Within HISS, a Si dangling bond back-bonded to two C and one O near the SiO2/3C-SiC(001) interface (0.8 Å into the 3C-SiC from interface 1, total charge +1, reaction: Si-H + H in a bond of the channel → bare Si + H2) (remark: one path at one site in one model; the bonds that change differ from those named; an end point may not be fully relaxed; more than one step, with one saddle converged; the same calculation in HSE06 missed its lab check) is found to have an energy of the transition state relative to the neutral dangling bond alone, H2 in the gas and a hole at the valence edge of 3C-SiC of -0.61 eV.